Simulation summary

monoclinic La$_{8}$Ru$_{2}$C [C2/m, #12] by r2SCAN → energy of formation -0.18 eV per atom
tetragonal NbPd$_{14}$Sb [P4/mmm, #123] by r2SCAN → energy of formation -0.24 eV per atom
rhombohedral CsCdCo$_{2}$Br$_{8}$ [R$\bar{3}$, #148] by r2SCAN+U+rVV10 → energy of formation -0.87 eV per atom
Ra2AmF8 [C2/m] by r2SCAN → energy of formation -3.88 eV per atom
WFe3 [Fm-3m] by r2SCAN → energy of formation 0.12 eV per atom
hexagonal La$_{2}$Tc$_{2}$Cl [P6$_{3}$/mmc, #194] by r2SCAN+rVV10 → energy of formation -0.86 eV per atom
gamagarite (Ba$_{2}$FeV$_{2}$O$_{8}$(OH)) by r2SCAN+U → energy of formation -2.58 eV per atom
cubic GdNi$_{2}$O$_{4}$ [Fd$\bar{3}$m, #227] by r2SCAN+U → energy of formation -1.91 eV per atom